* intermetallic FeCo$_{5}$Al$_{6}$ (Cmmm, no. 65): r2SCAN Fe local moment -0.09 μ_B
* sodium manganese scandium selenide (Na$_{3}$MnSc$_{2}$Se$_{6}$) (C2/m, no. 12): r2SCAN Mn local moment 3.93 μ_B
* intermetallic IrPd$_{5}$ (P$\bar{6}$m2, no. 187): r2SCAN Ir local moment 0.66 μ_B
* sodium cerium selenide (NaCeSe$_{2}$) (R$\bar{3}$m, no. 166): r2SCAN+rVV10 Ce local moment 1.01 μ_B